Simulation summary

| Formula | Space group | Functional | Result |
|---|---|---|---|
| Ba2Au6InAl | C2/m, #12 | r2SCAN | hyperbolic bandwidth 0.00 eV; mean interband ε″ (800–2500 nm) 38 |
| SrCdBiI | R-3m, #166 | HSE06 | calculated min. direct gap 0.42 eV; bandgap calculated with spin–orbit coupling (SOC) 0.00 eV |
| RbCuAuCl6 | P1, #1 | r2SCAN+rVV10 | Cu–Cl nearest-neighbor distance 2.19 Å; Au–Cl nearest-neighbor distance 2.27 Å; Rb–Cl nearest-neighbor distance 3.26 Å |
| δ2-MoN | - | r2SCAN | hyperbolic bandwidth 0.00 eV; mean interband ε″ (800–2500 nm) 27 |
| Zr3Ir2Zn3 | P-62m, #189 | r2SCAN | ratio of absorption cross-section to particle volume for a small sphere suspended in water at wavelengths of 400 to 700 nm 15 μm²/μm³; ratio of absorption cross-section to particle volume for a small sphere suspended in water at wavelengths of 700 to 1350 nm 4.5 μm²/μm³ |
| CsSrCrO4 | P2_1/m, #11 | r2SCAN+U | effective density of states at the valence band edge at 300 K 3.1e+20 per cm³; spacing between the uppermost valence band and the next one of like spin 0.02 eV; energy separation between the spin-up and spin-down valence-band maxima 2.47 eV |
| Sr2PdZn5 | Cmcm, #63 | r2SCAN | ε′(633 nm) -13; absorptive part ε_2 of the complex permittivity for 633 nm light 17 |
| K3YF6 | P21/c | r2SCAN | electron DOS mass m_de 0.58 m_0; effective density of states at the conduction band edge at 300 K 1.1e+19 per cm³; E_CB2 − E_CB1 1.58 eV; hole effective mass m_p* 24 m_0; effective hole mass for density of states calculations 22 m_0; effective density of states at the valence band edge at 300 K 2.5e+21 per cm³ |
| ScUS3 | Cmcm | r2SCAN shifted to the HSE06 gap | calculated absorption onset relative to the band gap 0.06 eV; E_onset (direct absorption, α = 10/μm) 0.32 eV; direct contribution to the absorption coefficient at 589 nm 9.5 per μm; η_max of an ideal 0.5 μm thick solar cell (direct transitions only) 0.6 % |
| GaPSeS3 | P1, #1 | r2SCAN | electric field gradient V_zz at Se 42.0 ×10²¹ V/m²; Se quadrupolar asymmetry parameter η_Q 0.97 |
| SrRh3Ga2 | P6/mmm, #191 | r2SCAN | mean Bader atomic volume of strontium 17.9 Å³; mean Bader atomic volume of rhodium 20.4 Å³; mean Bader atomic volume of gallium 13.4 Å³ |
| Li2Ba2Cd | Immm, #71 | r2SCAN | ratio of absorption cross-section to particle volume for a small sphere suspended in water at wavelengths of 400 to 700 nm 39 μm²/μm³; ratio of absorption cross-section to particle volume for a small sphere suspended in water at wavelengths of 700 to 1350 nm 7.6 μm²/μm³ |
| C9H10N4O | P-1, #2 | r2SCAN+rVV10 shifted to the HSE06 gap | n(589 nm) at 37° from the b axis 1.53; index of refraction at 589 nm along a principal axis tilted 39° from a 1.77; index of refraction at 589 nm for light polarized 53° from the c-axis 2.10 |
| FrNa2BS3 | Pmmn, #59 | HSE06 | calculated min. direct gap 3.56 eV; bandgap calculated with spin–orbit coupling (SOC) 3.45 eV; calculated minimum vertical band gap in the presence of SOC 3.56 eV |
| Na2LiPuBr6 | R3, #146 | r2SCAN+rVV10 | formation energy from the elements -1.81 eV per atom |
| SmSeCl | Pmmn, #59 | r2SCAN+rVV10 shifted to the HSE06 gap | static refractive index n(0) 2.20; electronic dielectric constant 4.85; refractive index n (λ = 589 nm) 2.32; optical anisotropy Δn in the long-wavelength limit 0.268; 589 nm birefringence 0.356; Abbe number V_d 13 |
| MgZn17In | R3m | r2SCAN | ρ 6.98 g/cc |
| YSc3C2Te2 | P3m1, #156 | HSE06 | calculated bandgap 0.00 eV |
| VRhIr | Cmcm | r2SCAN | 3d-projected electron count per V site in the occupied bands 3.8; band center ε_3d − E_F of occupied V states -2.03 eV; 4d-projected electron count per Rh site in the occupied bands 8.2; band center ε_4d − E_F of occupied Rh states -3.11 eV; 5d-projected electron count per Ir site in the occupied bands 7.9; band center ε_5d − E_F of occupied Ir states -3.52 eV |
| EuDyCuS3 | Pnma, #62 | r2SCAN | shear modulus 37.1 GPa; Young's modulus of elasticity 92.6 GPa; negative ratio of transverse to axial strain 0.25; ρ 6.18 g/cc; modulus of hydrostatic compression 60.6 GPa; elastic anisotropy index Aᵁ 0.49 |
| NaTlMoCl6 | P-31c, #163 | r2SCAN+U+rVV10 | energy above the ground-state hull 73 meV atom⁻¹; ρ 3.40 g/cc; energy of formation including the spin-orbit interaction -1.286 eV per atom |
| Y4ScAl5 | P4/mmm, #123 | r2SCAN | atomic volume 22.5 Å3/atom |
| Gd2PuO6 | Immm, #71 | r2SCAN | energy above the ground-state hull 37 meV atom⁻¹; cohesive energy (E_coh) 6.46 eV per atom; ρ 9.40 g/cc; energy of formation including the spin-orbit interaction -3.356 eV per atom |
| La4ON3 | Pm-3m | r2SCAN | electric field gradient V_zz at O 0.00 ×10²¹ V/m²; electric field gradient V_zz at N -0.48 ×10²¹ V/m²; N quadrupolar asymmetry parameter η_Q 0.00; N quadrupolar coupling constant C_Q (absolute value) 0.237 MHz; maximum nitrogen nuclear quadrupole resonance (NQR) frequency 0.178 MHz |